Compound & Symmetry & Theory & Remark & Energy of mixing from NaLiNb2O6 and NaLiTa2O6 in the R3 structure [meV/atom] \\
\hline
NaLiTaNbO$_6$ & R3 & PBE & doubtful: it includes the strain energy of another functional's geometry & 1.537 \\